formula  symmetry  case  method  remark  ionization energy [eV]
rhombohedral lanthanum aluminate  #167  (11-20) facet, 10.7-Å-thick slab  PBE0@PBE  -  7.83
AsSbSTe2  #160  two-dimensional structure, 3-layer stack  PBE+D3  doubtful  4.47